According to r2SCAN+rVV10, Rb<sub>2</sub>ZrAs<sub>2</sub>S<sub>6</sub> [P-3, No. 147] has a S 3p orbital occupancy per atom of 4.7 and a sulfur 3p band centre (filled states only, valence band top at zero) of -1.93 eV. At the r2SCAN+rVV10 level, ordered Ba<sub>3</sub>SbI<sub>1.5</sub>Cl<sub>0.5</sub> [C2/m, No. 12] shows an absolute value of the nuclear quadrupole coupling constant of chlorine of 3.66 MHz and a highest pure quadrupole resonance frequency of chlorine of 1.83 MHz.